Calculated properties

* OH-terminated anatase TiO2(001) (4.7 terminal OH nm⁻²), surface Ti atom (bonded to 5 O, and to O of the adsorbate; 1.5 Å below the adsorbate-free surface's top heavy atom) beside the adsorbed product of the step O-H* + MoO2Cl2 → O-MoO2Cl* + HCl, θ = 0.78 nm⁻²: HSE06 ΔSCF on r2SCAN+rVV10 geometries (remark: its lab check passed, but had no case like this; the real surface's full reconstruction is left out; the product may have lower forms; less sure for a transition metal in a compound) Ti 2p3/2 chemical shift referenced to the substrate's own Ti 2p3/2 line -0.04 eV
* bare, unpassivated (001) surface of the C54 polymorph of TiSi2, surface Ti atom (bonded to 8 Si, and to O and C of the adsorbate; level with the adsorbate-free surface's top heavy atom) beside reacted W(CO)6 (split into C6O5W (on Si and Ti) and O (on Si and Ti)), θ = 0.64 nm⁻²: RPBE ΔSCF on r2SCAN+rVV10 geometries (remark: its lab check passed, but had no case like this; the thin slab distorts; the surface is metastable, as it has a lower form; other products may be lower) Ti 2p3/2 chemical shift referenced to the substrate's own Ti 2p3/2 line 0.64 eV
* (-111) face of monoclinic-phase HfO2 hydroxylated to 2.3 terminal and 2.3 bridging OH nm⁻² with 2.3 coadsorbed H2O nm⁻², Ti atom (in C9H21O3Ti; bonded to 3 O, and to 3 O of the surface) of the adsorbed product of the step O-H* + Ti(OiPr)4 → O-Ti(OiPr)3* + iPrOH, θ = 0.76 nm⁻²: HSE06 ΔSCF on r2SCAN+rVV10 geometries (remark: not checked against measurements; the product may have lower forms; less sure for a transition metal in a compound) core-level Ti 2p3/2 binding-energy shift (relative to Ti bonded to 4 O in gaseous Ti(OiPr)4) 0.09 eV
* (111) face of TiN with NH filling all positions of the missing next nitrogen layer, Ti atom (in Cl2Ti; bonded to 2 Cl, and to 3 N of the surface) of the adsorbed product of the step N-TiCl3* + H → N-TiCl2* + HCl (earlier: TiCl4 binds at N-H and loses Cl as HCl), θ = 1.08 nm⁻²: r2SCAN ΔSCF on r2SCAN+rVV10 geometries (remark: not checked against measurements; an idealized termination; the product may have lower forms; less sure for a transition metal in a compound) XPS chemical shift of Ti 2p3/2 vs. Ti bonded to 4 Cl in TiCl4(g) (adsorbate-free surface work function added) -7.11 eV, Ti 2p3/2 binding-energy shift excluding final-state relaxation, with the pre-adsorption surface work function added (reference: Ti bonded to 4 Cl in gas-phase TiCl4) -3.69 eV, final-state (FS) term of the Ti 2p3/2 CLS (ref. Ti bound to 4 Cl in TiCl4 gas, adsorbate-free surface WF added) -3.42 eV